Simulation summary

According to rev-vdW-DF2//r2SCAN+rVV10, the ligand transfer F* + In(CH3)3 → CH3* + InF(CH3)2, which hands CH3 to a top Si atom (originally bonded to 3 O and 1 F) on α-cristobalite SiO2(101) slab with a surface concentration of 4.9 F atoms per nm² (1.63 nm² slab cell) (remark: not checked against measurements) has an E_ads before reaction (negative = bound) of -0.36 eV, an E_rxn, isolated reactants to isolated products of -0.05 eV, a reaction energy before product desorption, relative to the separated reactants of -0.65 eV and a desorption energy (E_des) of the gas-phase product of 0.60 eV.
According to RPBE//r2SCAN+rVV10, the etch step Cl2(g) → Cl (on its neighbour Ge) + Cl (on the site's own Ge), with the surface's Ge-Ge (the named bond) parted (the first reaction of Cl2 near the Ge-Ge back bond of (*Ge)2GeCl2; once the site has reacted with 1 Cl2) on dimer-reconstructed Ge(100)-(2×1) surface with each dimer atom capped by one Cl (1.28 nm² slab cell) (remark: not checked against measurements; includes the strain of a crowded layer) has an E_ads before reaction (negative = bound) of 0.17 eV and an energy change from the separated reactants to the product of -1.13 eV.
According to rev-vdW-DF2//r2SCAN+rVV10, the etch step (*Si)3Si• + CHF3(g) → (*Si)3SiF + CHF2(g) (the dangling bond taking F from CHF3) on Si(111) with a full layer of F, one on each top Si atom (1.15 nm² slab cell) (remark: not checked against measurements) has an E_ads before reaction (negative = bound) of -0.18 eV, an E_rxn, isolated reactants to isolated products of -0.21 eV, a reaction energy before product desorption, relative to the separated reactants of -0.33 eV and a desorption energy (E_des) of the gas-phase product of 0.12 eV.
According to rev-vdW-DF2//r2SCAN+rVV10, the ligand transfer F* + AlCl(CH3)2 → Cl* + AlF(CH3)2, which hands Cl to a top Zn atom (originally bonded to 5 F) on ZnF2 surface with (110) orientation (1.65 nm² slab cell) (remark: not checked against measurements) has an E_ads before reaction (negative = bound) of -1.73 eV, a reaction energy before product desorption, relative to the separated reactants of -1.45 eV and a ΔE_r between separated reactants and separated products, surface in its lowest-lying structure found of -0.53 eV.